{"formula": "the reaction BC* → B* + C* on Ni/Si-terminated NiSi(111)", "xc": "harmonic transition-state theory on RPBE//rev-vdW-DF2", "remark": "the surface itself rearranges", "log10 of the backward rate constant in s⁻¹ (300 °C, per site at unit coverages)": 2.9}
{"formula": "gaseous BHFCl", "case": "name: chlorofluoroborane", "xc": "r2SCAN-D4//ωB97X-D3(BJ)", "remark": "not checked against measurements; the ion is at best metastable", "adiabatic electron affinity [eV]": -0.09, "anion vertical detachment energy [eV]": 1.03}
{"formula": "Si-doped tetragonal ZrO2 (P42/nmc) with 6.25% of the cation sites substituted", "case": "clamped to the polar phase's (001) plane at -1% biaxial strain, in its own lowest orientation, one quasi-random Zr30Si2O64 cell", "xc": "LDA", "remark": "not checked against measurements; the tetragonal cell is distorted, and is tetragonal only on average", "shortest edge of the pseudocubic cell [Å]": 4.954, "middle edge of the pseudocubic cell [Å]": 5.027, "longest edge of the pseudocubic cell [Å]": 5.184}
{"formula": "gas-phase dissociation AlH(OMe)⁺ → Al(OMe) + H⁺", "xc": "ωB97M-V//ωB97X-D3(BJ)", "remark": "not checked against measurements", "dissociation energy at 0 K [eV]": 8.03}
{"formula": "neutral loss of NH3 on electron ionization of gaseous GaCl(NH3) (products: GaCl⁺ + NH3 + 2 e⁻)", "xc": "PBE0-D3(BJ)//ωB97X-D3(BJ)", "remark": "not checked against measurements", "thermochemical threshold energy at 0 K [eV]": 10.23}
{"formula": "(110)-oriented SrTiO3/LaScO3 perovskite superlattice", "case": "1 and 1 cation planes in turn, stress-free, space group P21", "xc": "r2SCAN+rVV10", "remark": "not checked against measurements", "mean bond length of Sr [Å]": 2.675, "shortest bond of Sr [Å]": 2.500, "effective coordination number of Sr": 8.6, "largest displacement of Sr from its ideal site [Å]": 0.13, "mean bond length of La [Å]": 2.584, "shortest bond of La [Å]": 2.365}
{"formula": "an isolated pair of neutral Ni and Mo atoms", "case": "lowest electronic state found, classical scattering by the repulsive part of the potential, by centre-of-mass energy", "xc": "scalar-relativistic MP2", "remark": "not checked against measurements; less sure, as one determinant describes the pair poorly; far from CCSD(T), as second order isn't enough", "momentum-transfer cross section (at 100 eV) [Å²]": 3.69, "momentum-transfer cross section (at 300 eV) [Å²]": 2.39, "momentum-transfer cross section (at 1000 eV) [Å²]": 1.37, "momentum-transfer cross section (at 3000 eV) [Å²]": 0.738}
{"formula": "amorphous InGaZnO4", "case": "one He atom, at one cell's lowest site, centred 2.27 Å from the nearest atom of the undisturbed glass, closest contact He to Ga 2.31 Å, at rest", "xc": "r2SCAN+rVV10", "remark": "a learned potential made the glass", "Bader charge of He [e]": -0.03, "largest displacement of an atom of the glass [Å]": 0.08, "strain energy of the glass [eV]": 0.02}